formula & symmetry & case & method & remark & result \\
\hline
Y3TiN4 & Cmmm & on the lattice of Y3ZrN4 & rev-vdW-DF2 & - & electronic DOS in a window of about ±0.2 eV centered on the Fermi energy 0.224 states/eV per atom \\
Sn$_{2}$GePb$_{7}$ & R3m, No. 160 & - & MACE-MPA-0 (machine-learned potential) & without LO-TO splitting & highest-frequency Γ mode without LO–TO splitting 146 cm^-1 \\